- Mg$_{6}$SnZnO$_{8}$ (space group C2/m, #12): PBE+D3 heat of formation -2.4 eV per atom
- Nb$_{3}$V$_{3}$As$_{2}$ (space group R32, #155): PBE (remark: doubtful: it includes the strain energy of another functional's geometry) heat of formation -0.3 eV per atom
- orthorhombic magnesium silicon nitride (space group Pna2$_{1}$, #33): PBEsol (remark: doubtful: it includes the strain energy of another functional's geometry) heat of formation -1.3 eV per atom
- In2Ga3As3N2 (space group C2): PET-MAD-S 1.6 (machine-learned potential) heat of formation -0.3 eV per atom
- TaNbV$_{4}$N$_{6}$ (space group Amm2, #38): PBEsol heat of formation -1.3 eV per atom
- WMoGeSi3 (space group Amm2): r2SCAN heat of formation -0.3 eV per atom
- Sr$_{2}$CuO$_{4}$ (space group I4/mmm, #139): PBE+D3(BJ) heat of formation -1.9 eV per atom
- Li3TlTe3 (space group Pm-3m): revPBE heat of formation -0.5 eV per atom
- HfZrO4 (space group P21/c): LDA (remark: doubtful: it includes the strain energy of another functional's geometry) heat of formation -3.9 eV per atom
- BaSnS$_{2}$ (space group P2$_{1}$/c, #14): LDA heat of formation -1.4 eV per atom
- TiSiGe (space group P2/c, #13): PBE (remark: doubtful: it includes the strain energy of another functional's geometry) heat of formation -0.4 eV per atom
- IrRh$_{2}$ (space group P-3m1, #164): MACE-MPA-0 (machine-learned potential) heat of formation 0.0 eV per atom
- H4MgCdO4 (space group C2/m): r²SCAN+rVV10 heat of formation -1.5 eV per atom
- Sn$_{2}$Ge$_{2}$Te$_{3}$Se (space group Cm, #8): PBE heat of formation -0.2 eV per atom
- Zn$_{3}$SSe$_{2}$ (space group P6$_{3}$mc, #186): PBE heat of formation -0.7 eV per atom
- Cu$_{5}$Au$_{4}$Zn$_{3}$ (space group P321, #150): LDA heat of formation 0.0 eV per atom